a single V adatom on Ag(111) / r2SCAN+rVV10 / distance to the nearest Ag atom (at the easiest hop's saddle) 2.64 Å / height above the clean surface's outermost atom (at the easiest hop's saddle) 2.05 Å / Bader charge (at the easiest hop's saddle) 0.65 e / magnitude of its Hirshfeld spin moment (at the easiest hop's saddle) 3.60 μB